First-principles data

compound & symmetry & functional & V/N [Å³ per atom] \\
\hline
rhombohedral HfHSBr & R3m & r2SCAN+rVV10 & 18 \\